DFT results

Crystal & Case & Theory & Remark & Distance from O to the nearest host atom [Å] & Coordination number of O \\
\hline
one additional O atom incorporated in an amorphous Ta2N matrix & average over structural models, each at its lowest-energy site & r2SCAN meta-GGA & a most stable site has a host atom moved to another place, and a lower one may have been missed; a learned potential made the glass & 2.04 & 3.7 \\
one additional O atom incorporated in an amorphous TaC matrix & average over structural models, each at its lowest-energy site & r2SCAN meta-GGA & a most stable site has a host atom moved to another place, and a lower one may have been missed; a learned potential made the glass & 2.01 & 3.7 \\
one additional O atom incorporated in an amorphous W4N matrix & mean over cells, at the highest saddle of the easiest endless path & r2SCAN meta-GGA & a learned potential made the glass & 1.95 & 3.7 \\